DFT results

With PBEsol ΔSCF on r2SCAN+rVV10 geometries, we obtain for a Cl atom (bonded to Hf; one of 2 alike) of intact adsorbed HfCl4 on clean Al(111) (surface concentration Γ = 0.91 nm⁻²) (remark: its lab check passed, but had no case like this) a core-level Cl 2p3/2 binding energy (from the Fermi level, calibrated to one measured line) of 198.63 eV.
Calculations on the binding of SO$_{4}$²⁻ to [Pd(H$_{2}$O)$_{4}$]²⁺ yielding [Pd(SO$_{4}$)(H$_{2}$O)$_{3}$] + H$_{2}$O in aqueous solution (ligand, in any protonation state: sulfate) with ωB97M-V/SMD//B3LYP-D4 with 12 explicit outer waters (remark: this method missed its lab check; the method's mean absolute error on like measurements is 1.8 log units; a structure keeps a stray imaginary mode) yield a log10 of the binding constant at 25 °C of 7.4 and a standard Gibbs energy of reaction at 25 °C of -42.3 kJ/mol.
Calculations on TiO$_{2}$ (anatase) ((101) film coherently strained by -1% in plane, C2/m, crystal frame of undistorted anatase) with PBEsol on r2SCAN+rVV10 geometries (remark: not checked against measurements) yield a mean Born effective charge of Ti along a of 6.45 e, a mean Born effective charge of Ti along b of 6.68 e, a mean Born effective charge of Ti along c of 5.71 e, a mean Born effective charge of O along a of -3.23 e, a mean Born effective charge of O along b of -3.34 e and a mean Born effective charge of O along c of -2.85 e.
With ωB97M-V//ωB97X-D3(BJ), we obtain for gaseous MoCl(CO)⁻ (quintet, anion of: carbonylchloromolybdenum) (remark: the triplet is spin-contaminated, so the true gap may differ much) an electronic energy of the triplet relative to the quintet of 0.55 eV.
With rev-vdW-DF2, we obtain for solid Ga2(C4H11N2)2(Me)4 (C4H11N2 has SMILES CC(C)(C)N[NH-]) (molecular crystal, space group Pca21, 4 formula units per primitive cell, an ordered model of a disordered crystal) a mean Ga-C bond length of 1.979 Å, a mean Ga-N bond length of 2.046 Å, a shortest intermolecular H-H contact of 2.20 Å, a shortest intermolecular C-H contact of 2.83 Å, a shortest intermolecular C-C contact of 3.81 Å and a shortest intermolecular Ga-C contact of 4.05 Å.
With a collision-limit estimate on PBE0-D3(BJ), we obtain for the gas-phase reaction Al(iBu)Cl2 → AlCl2 + iBu (remark: not checked against measurements) a log10 of an upper bound on the high-pressure rate constant in s⁻¹ (200 °C) of -15.8, a log10 of an upper bound on the high-pressure rate constant in s⁻¹ (300 °C) of -9.6 and a log10 of an upper bound on the high-pressure rate constant in s⁻¹ (400 °C) of -5.3.
With r2SCAN on r2SCAN+rVV10 geometries, we obtain for a C atom (bonded to 2 H, C and Ru; one of 2 alike) of intact adsorbed tricarbonyl(2,3-dimethylbutadiene)ruthenium on bare TiN(100) (coverage 0.86 per nm²) a Bader charge of C (ground state) of -0.16 e.
Calculations on reacted MeSO3H (split into CH3O3S (on Al) and H (on O)) on amorphous Al2O3 with 7.2 OH per nm² (coverage 0.90 per nm²) with r2SCAN on r2SCAN+rVV10 geometries (remark: one small patch, and a learned potential made the glass; the surface is metastable, as it has a lower form; other products may be lower) yield a shift of the vacuum level by the adsorbate (relative to the adsorbate-free surface) of -0.60 eV.
Calculations on gaseous Ti(C15H27NSi)(C4H6) (C15H27NSi has SMILES Cc1c(C)c(C)[c-]([Si](C)(C)[N-]C(C)(C)C)c1C, C4H6 has SMILES C=CC=C) (from the crystal with space group P212121, 4 formula units per primitive cell, an ordered model of a disordered crystal) with r2SCAN on an unrelaxed geometry taken from a crystal yield an energy of the S = 1 state relative to the S = 0 state of 174 kJ/mol.
Calculations on an O atom (bonded to 2 Ga and 1 Zn; 3.30 Å from the defect) at an O vacancy holding two H (charge 0; as two H on metals; the missing O was bonded to 2 Ga and 1 Zn; nearest metals Ga at 1.8 Å, Zn at 1.9 Å, Ga at 2.2 Å, Zn at 3.2 Å and Ga at 3.2 Å) in amorphous ternary oxide containing gallium and zinc in a mole ratio of 1 to 1 with HSE06 on r2SCAN geometries (remark: such values missed their lab check; a learned potential made the glass) yield a quadrupole coupling C_Q of ¹⁷O of 5.44 MHz.
With PBE0-D3(BJ)//ωB97X-D3(BJ), we obtain for gaseous TiBr3 (name: titanium tribromide) a vertical ionization energy of 8.89 eV.
With ωB97M-V//ωB97X-D3(BJ), we obtain for the gas-phase dissociative electron attachment e⁻ + HfCpCl3 → HfCpCl2⁻ + Cl (remark: not checked against measurements; a ground state's spin is unsure) a thermochemical threshold energy at 0 K of 4.33 eV.
Calculations on the formation of Al(N(CH$_{3}$)$_{2}$)2Cl* and Cu* from Al(N(CH$_{3}$)$_{2}$)2* and CuCl* on the Al-terminated (001) facet of θ-phase CuAl$_{2}$ with r2SCAN+rVV10//rev-vdW-DF2 (remark: this method puts whole depositions too far uphill; the surface itself rearranges) yield a reaction energy (each species adsorbed separately) of -0.81 eV.
With r2SCAN on HSE06 geometries, we obtain for a complex of B at the Si position and Mg at the Si position in α-quartz silica (P3$_{2}$21, trigonal) (charge -2, spin 1/2, about C1 symmetry, nucleus: Si with 4 O at 1.59 to 1.64 Å, 3.73 Å from the atom with the most spin) (remark: the isotropic part lacks core polarization) an isotropic ²⁹Si hyperfine coupling a of 0.56 MHz and an axial ²⁹Si hyperfine coupling b (A∥ = a + 2b) of -0.29 MHz.
Calculations on B2 RuAl (Pm-3m) with r2SCAN + Boltzmann transport with electron-phonon scattering (remark: this method missed its lab check) yield a phonon-limited resistivity at 295 K of 6.68 μΩ cm and an electron mean free path at 295 K, as ρλ over the phonon-limited resistivity of 8.33 nm.
With r2SCAN, we obtain for an O atom (neighbours Ga at 1.82 Å (which has 4 O), In at 2.07 Å (4 O), In at 2.20 Å (5 O); 2.48 Å from the defect) at interstitial H (charge -1; as H on metal; nearest metals In at 2.0 Å, In at 2.0 Å, Zn at 2.4 Å, Zn at 2.9 Å and In at 3.1 Å) in reduced-density amorphous InGaZnO$_{4}$ (ρ = 5.53 g cm⁻³) (remark: not checked against measurements; a learned potential made the glass; usually not the lowest form at this charge; without the cell's charged background, about 0.2 eV higher per unit of positive charge; with the core hole its sign may differ) an initial-state O 1s binding-energy shift (relative to its element's mean in the defect-free film) of -0.27 eV and an initial-state O 1s binding-energy shift (relative to the same atom without the defect) of -0.42 eV.
Calculations on Hf$_{0.5}$Zr$_{0.5}$O$_{2}$ in the tetragonal P42/nmc phase with 6.25% germanium substitution on the cation sublattice (epitaxially strained to the (001) plane of the polar phase at -2% biaxial strain, in its own lowest-energy orientation, single Hf$_{15}$Zr$_{15}$Ge$_{2}$O$_{64}$ SQS) with r2SCAN+rVV10 (remark: this method missed its lab check) yield a mean static permittivity (at fixed strain) of 38.6, a static permittivity normal to the film (at fixed strain, with its fourfold axis in the film's plane) of 52.5, a lowest principal static permittivity (at fixed strain) of 18.8, a middle principal static permittivity (at fixed strain) of 43.7 and a highest principal static permittivity (at fixed strain) of 53.3.
With r2SCAN, we obtain for InAs (F-43m) with Zn on 3.12% of the In sites (5.6×10²⁰ cm⁻³) (periodic array of neutral dopants, at the undoped r2SCAN+rVV10 lattice, no spin-orbit coupling) (remark: not checked against measurements) a Fermi level below the valence band edge (undoped host with as many holes in jellium) of 0.181 eV.
Calculations on the reaction N-H* + Mo(NMe2)4 → N-Mo(NMe2)3* + HNMe2 (Mo(NMe2)4 = tetrakis(dimethylamido)molybdenum) at a full inhibitor layer of acetylacetone (enol) (bound by Hacac + NH2* → C5H7O2* + NH3; 3.4 per nm²), less one molecule per cell, on amorphous Si$_{3}$N$_{4}$ with 4.3 NH$_{2}$ and 4.3 NH per 100 Å² of surface (at a gas pressure of 10 Pa, in a 1.16 nm² simulation cell) with transition-state theory on HSE06-D3(BJ)//r2SCAN+rVV10 (remark: not checked against measurements; its edge-sharing tetrahedra may be unusually reactive; its electronic state is in doubt; one patch of a glass that a learned potential made; the slab has a lower form; with estimated vibrations) yield a log10 of the net rate per site in s⁻¹, ignoring competing reactions (150 °C) of -38.1, a log10 of the net rate per site in s⁻¹, ignoring competing reactions (250 °C) of -31.4 and a log10 of the net rate per site in s⁻¹, ignoring competing reactions (350 °C) of -26.8.
With optB88-vdW//rev-vdW-DF2, we obtain for the (011) surface of ZrSi2 (Cmcm) (outer planes as cut: Si/Zr/Si2/Zr at depths of 0.0/0.2/0.7/1.2 Å, axes: 3.7 × 14.8 × 3.7 Å) (remark: not checked against measurements; the surface reconstructs far from this termination) a work function of 4.00 eV. Experimentally, ZrSi2 (Cmcm) has a work function of 3.95 eV.
With RPBE, we obtain for F at the (10-11)[1-210] symmetric tilt grain boundary in hcp Ru (one solute atom per 0.66 nm²) (remark: only its sign in r2SCAN was checked against measurements) a Rice-Wang change in the work of separation per solute atom (negative if embrittling) (solute at its most stable site on either fracture surface) of -4.39 eV.
With HSE06 on r2SCAN geometries, we obtain for an In atom (bonded to 6 O; 3.98 Å from the defect) at interstitial H (charge -1; as H on metal; nearest metals In at 1.9 Å, In at 1.9 Å, In at 2.4 Å, Zn at 2.7 Å and In at 3.0 Å) in amorphous mixed oxide of indium, gallium and zinc in the atomic proportions 10:1:1 (remark: such values missed their lab check, which had only other elements; a learned potential made the glass; usually not the lowest form at this charge; the sign means little, as η is near 1) a quadrupole coupling C_Q of ¹¹⁵In of -119 MHz.
With r2SCAN+rVV10, we obtain for Cl$_{2}$ adsorbed on germanium (100)-(2×1) terminated with one H per dimer atom (coverage 0.78 per nm², reacted: split into 2 × Cl (on Ge), 1 Cl-Cl bond opened) (remark: not checked against measurements; other products may be lower) a reactive adsorption energy from the gas (negative if exothermic) of -3.14 eV.
Calculations on one extra Bi atom in 7% F fluorosilicate glass (SiOF) (charge state q = 0, lowest-energy site per supercell, averaged over supercells) with PBEsol on r2SCAN geometries (remark: not checked against measurements; the glass is a bond-switching model) yield a solution energy (against bulk Bi) of 3.08 eV and a solution energy (against a free Bi atom) of 0.18 eV.
With HSE06, we obtain for Te at the O position in monoclinic gallium oxide (lowest-energy configuration for each charge state) (remark: not checked against measurements) a change in formation energy at a hydrostatic volume change of -1.5% (charge +2, Fermi level at the valence band top) of 310 meV, a change in formation energy at a hydrostatic volume change of +1.5% (charge +2, Fermi level at the valence band top) of -315 meV, a change in formation energy at +2% biaxial strain in the (001) plane (charge +2, Fermi level at the valence band top) of -198 meV, a change in formation energy at -1% strain under uniaxial stress along [100] (charge +2, Fermi level at the valence band top) of 12 meV and a change in formation energy at +1% strain under uniaxial stress along [100] (charge +2, Fermi level at the valence band top) of -11 meV.
Calculations on GaMe3 adsorbed on bare Co(0001) (coverage 1.19 per nm², reacted: split into GaCH3 (on Co) and 2 × CH3 (on Co), 2 Ga-C bonds opened) with r2SCAN+rVV10 (remark: this method missed its lab check; other products may be lower) yield a reactive adsorption energy from the gas (negative if exothermic) of -2.81 eV.
Calculations on the etch reaction 1/2 Cr2O3(s) + 3 Hacac(g) → Cr(acac)3(g) + 1.5 H2O(g) of bulk solid phase of Cr$_{2}$O$_{3}$ (R-3c) with HSE06-D3(BJ)//r2SCAN+rVV10 (remark: only r2SCAN+rVV10 has a lab check's verdict) yield an overall reaction energy per atom removed of -0.27 eV.
Calculations on delta′-Al$_{3}$Li (monocrystalline with (001) top facet, current flow in the plane of that facet and normal to [100], zero surface specularity) with r2SCAN + a Boltzmann size-effect model (remark: not checked against measurements; its bulk resistivity comes from a calculation that missed its lab check) yield a square-wire resistivity at 295 K (5 nm wide) of 21.8 μΩ cm, a square-wire resistivity at 295 K (10 nm wide) of 13.1 μΩ cm and a square-wire resistivity at 295 K (20 nm wide) of 8.65 μΩ cm.
With detailed balance with unit sticking on optB88-vdW//rev-vdW-DF2, we obtain for SiBr$_{2}$Cl$_{2}$ on the Si-terminated C49-TiSi$_{2}$(021) surface (a < c < b) (remark: the same calculation in rev-vdW-DF2 missed its lab check on binding energies) a log10 of the desorption rate constant in s⁻¹ (200 °C) of 12.0, a log10 of the desorption rate constant in s⁻¹ (300 °C) of 12.8 and a log10 of the desorption rate constant in s⁻¹ (400 °C) of 13.3.
With ωB97X-D3(BJ), we obtain for the gas-phase oxidative addition Ir(C2H4)Cp + CH3CH2I → Ir(C2H4)(C2H5)CpI a Hirshfeld charge on the Ir in the product of 0.22 e.
Calculations on the reaction O-H* + Hf(OiPr)4 → O-Hf(OiPr)3* + iPrOH (Hf(OiPr)4 = tetraisopropoxohafnium) on amorphous Ta2O5 with 4.7 OH per nm² (1.27 nm² cell, gas at 10 Pa) with transition-state theory on r2SCAN+rVV10 (remark: this method missed its lab check on sticking probabilities; an upper limit; no saddle was found; one patch of a glass that a learned potential made; the adsorbed molecule has a nearly broken bond; the path is probably at a poor site; the slab has a lower form) yield a log10 of the net rate per site in s⁻¹, ignoring competing reactions (150 °C) of 4.1, a log10 of the net rate per site in s⁻¹, ignoring competing reactions (250 °C) of 4.1, a log10 of the net rate per site in s⁻¹, ignoring competing reactions (350 °C) of 4.0 and a log10 of the net rate per site in s⁻¹, ignoring competing reactions (450 °C) of 4.0.
With TASK on r2SCAN+rVV10 geometries, we obtain for 2H-WS$_{2}$ (P63/mmc) with a substitutional Br_S density of 3.7×10²⁰ cm⁻³ (1% of the S sublattice) (bulk layered compound, periodic impurities in the neutral charge state, lattice vectors from r2SCAN+rVV10 before doping, SOC off) (remark: not checked against measurements; its carriers are neither clearly free nor bound) an energy of the conduction valley at 0.25 of the way from K to H relative to the band edge (undoped host) of 0.022 eV.